DFT results

crystal & method & remark & harmonic heat capacity (100 K) [J/(g K)] & harmonic heat capacity (150 K) [J/(g K)] & harmonic heat capacity (200 K) [J/(g K)] & harmonic heat capacity (250 K) [J/(g K)] & harmonic heat capacity (300 K) [J/(g K)] & harmonic heat capacity (400 K) [J/(g K)] \\
\hline
amorphous HfO₂-ZrO₂ (molar ratio 58:42) & r²SCAN+rVV10 & a learned potential made the glass & 0.132 & 0.201 & 0.256 & 0.297 & 0.326 & 0.364 \\